Calculated properties

At the r2SCAN meta-GGA level, an As dangling bond (backed by one Al, one Ga and one In) with added SH near the interface of Al2O3 on As-terminated In0.5Ga0.5As(001) (0.8 Å into the In0.5Ga0.5As from interface 2, the lower As-terminated (001) face of In0.5Ga0.5As against Al2O3) (remark: one site in one model; the carrier is trapped on other atoms nearby; the site was built around H, so may be tight; a lower structure may be missing; the passivant also bonds to other atoms; includes a wider rearrangement of the stack; a nearby site is lower; a lower state of another sort isn't counted; not checked against measurements) shows an EB vs. free SH radical, positive if bound, constant charge 0 of 2.16 eV.
At the HISS level, an As dangling bond (backed by two Ga and one Al) with added SH near the interface of Al2O3 on As-terminated GaAs(001) (1.0 Å into the GaAs from interface 2, the lower As-terminated (001) face of GaAs against Al2O3) (remark: one site in one model; the site was built around H, so may be tight; a lower structure may be missing; the passivant also bonds to other atoms; not checked against measurements) shows a binding energy (bound if positive) w.r.t. the free SH radical, p-type limit with EF at the VBM of GaAs of 0.40 eV, an energy released on binding a free SH radical, Fermi level at the middle of the GaAs band gap of 1.21 eV and an Eb(SH) relative to the isolated SH radical, Eb > 0 if bound, EF = EC of GaAs of 1.30 eV.
According to HISS, a Ga dangling bond (backed by three N) with added SH near the interface of Al2O3 on Al0.25Ga0.75N(0001) (0.8 Å into the Al0.25Ga0.75N from interface 1, the Ga face, (0001), of Al0.25Ga0.75N against Al2O3) (remark: one site in one model; the site was built around H, so may be tight; a lower structure may be missing; its depth differs with its charge; not checked against measurements) has an EB vs. free SH radical, positive if bound, constant charge 0 of 1.81 eV, an energy released on binding a free SH radical, Fermi level at the middle of the Al0.25Ga0.75N band gap of 0.63 eV and an Eb(SH) relative to the isolated SH radical, Eb > 0 if bound, EF = EC of Al0.25Ga0.75N of 1.20 eV.